First-principles data

[r²SCAN] Ag15CuTa15NbO48 in P1, (121) surface: surface energy = 1.17 J/m2
[HSE] Mg23OsMo8O48 in R3, #146: volume = 10.5 Å³/atom
[r²SCAN] CoHfN2 in P3m1, #156, (01-11) facet: surface energy = 1.57 J/m2
[r²SCAN] Rb3Ta2As4O12I in P21/c, #14: density = 4.75 g/cm³, cohesive energy = 4.97 eV/atom